First-principles data

Task: estimate the PBEsol result for a neutral strontium vacancy (VSr) (18-fold site) in Sr5Ga9 (C2/m) (42-atom host supercell, Sr-rich regime).
Answer: ΔEf 1.46 eV

Q: What does HSE06 give for neutral antisite calcium on the indium sublattice (CaIn) (6-fold site) in CaPd6In6 (C2/m) (supercell size: 26 atoms, reference: pure elements) (remark: doubtful: it includes the strain energy of another functional's geometry)?
A: The ΔEf is 0.34 eV.

Q: What does r²SCAN give for neutral interstitial hydrogen (H_i) in ordered Ga0.5Al0.5Sb (C222) (supercell size: 24 atoms, reference: pure elements)?
A: The ΔEf is 1.62 eV.

Task: estimate the LDA result for a neutral aluminum vacancy (VAl) (site 2 of 3) in GaAl5P6 (R3) (supercell size: 48 atoms, reference: pure elements) (remark: doubtful: it includes the strain energy of another functional's geometry).
Answer: ΔEf 5.40 eV

Q: What does r²SCAN give for a neutral palladium vacancy (VPd) (site 3 of 3) in Pd5CuSn2 (Pbam) (supercell size: 32 atoms, reference: pure elements)?
A: The ΔEf is 1.34 eV.

Task: estimate the N12 result for neutral interstitial silver (Ag_i) in 4H-carborundum (supercell size: 72 atoms, reference: pure elements) (remark: doubtful: it includes the strain energy of another functional's geometry).
Answer: ΔEf 9.70 eV

Task: estimate the HSE06 result for a neutral Zr vacancy (site 2 of 2) in HfZr3Co4 (Pmmm) (32-atom cell, from the pure elements) (remark: doubtful: it includes the strain energy of another functional's geometry).
Answer: ΔEf -0.24 eV

Q: What does r2SCAN+SOC give for a neutral Pt-on-Mg antisite in Sr2MgPt4Ga3 (P-4m2) (40-atom cell, from the pure elements) (remark: doubtful: it includes the strain energy of another functional's geometry)?
A: The ΔEf is 0.71 eV.

Q: What does OFR2 give for neutral antisite zirconium on the aluminum sublattice (ZrAl) in ScZrTiAl (P4/nmm) (supercell size: 32 atoms, reference: pure elements) (remark: doubtful: it includes the strain energy of another functional's geometry)?
A: The ΔEf is 1.56 eV.

Q: What does HSE06 give for a neutral fluorine vacancy (VF) in RbFeGaF6 (P312) (supercell size: 27 atoms, reference: pure elements) (remark: doubtful: it includes the strain energy of another functional's geometry)?
A: The ΔEf is 6.22 eV.

Task: estimate the SevenNet-l3i5 (machine-learned potential) result for a neutral iridium vacancy (VIr) (site 2 of 2) in Sc3IrO6 (R-3) (supercell size: 40 atoms, reference: pure elements).
Answer: ΔEf -0.87 eV

Q: What does SevenNet-l3i5 (machine-learned potential) give for a neutral Co vacancy (site 1 of 3) in Co4Ni3Ag (P-4m2) (32-atom cell, from the pure elements)?
A: The ΔEf is 1.70 eV.

Q: What does GAM give for neutral antisite molybdenum on the phosphorus sublattice (MoP) (site 4 of 7) in Ta2W2Mo3P7 (P3m1) (supercell size: 56 atoms, reference: pure elements) (remark: doubtful: it includes the strain energy of another functional's geometry)?
A: The ΔEf is 5.09 eV.

Task: estimate the MS-B86bl result for a neutral Sc vacancy in ScIn2N3 (Immm) (30-atom cell, from the pure elements) (remark: doubtful: it includes the strain energy of another functional's geometry).
Answer: ΔEf 8.55 eV

Task: estimate the PBEsol result for a neutral oxygen vacancy (VO) (next to 2 Ti) in barium titanium oxide (BaTiO3) (Pm) (supercell size: 30 atoms, reference: pure elements) (remark: doubtful: the cell, or its vacuum, may be too small for this result).
Answer: ΔEf 5.50 eV

Task: estimate the r2SCAN+rVV10 result for a neutral F vacancy (site 5 of 6) in BaRh2F12 (P-1) (30-atom cell, from the pure elements) (remark: doubtful: it includes the strain energy of another functional's geometry).
Answer: ΔEf 2.89 eV